Computed values

| Formula | Symmetry | System | Method | Work function φ [eV] |
|---|---|---|---|---|
| C54 TiGe₂(111) | - | - | LDA | 4.59 |
| InNb₅C₂(011) | Immm | - | r2SCAN | 3.81 |
| OsCa₄N₄(1̄12) | P1̄ | - | r2SCAN | 2.67 |
| GaFe₆(011̄5) | R3̄m | - | r2SCAN | 3.84 |
| In₂NiY(041) | Cmcm | spin-restricted | r2SCAN | 3.79 |
| Pd₅Co₃(103) | P4/mmm | - | RPBE | 4.63 |
| Sr2Au3Ge5 | Ibam | (120) surface | r2SCAN | 3.85 |
| CaCu5-type Cu₅Sr(213̄0) | - | - | r2SCAN | 3.20 |